CaSnO3 (space group Pnma) by DFT-PBEsol => static dielectric constant ε0 (at 0 K) 18.6
Ruddlesden-Popper dibarium stannate by DFT-PBEsol => static dielectric constant ε0 (at 0 K) 20.0
orthorhombic perovskite neodymium indium oxide by DFT-PBEsol => static dielectric constant ε0 (at 0 K) 22.3
orthorhombic barium cerium oxide (space group Pnma, No. 62) by r2SCAN+rVV10 with PBEsol's Born charges and ε∞ => static dielectric constant ε0 (at 0 K) 27.2